DFT results

Ni (111)/X1 oxyorthosilicate-type La2SiO5 (−101) interface by r²SCAN+rVV10 → equilibrium interfacial distance d_0 1.65 angstrom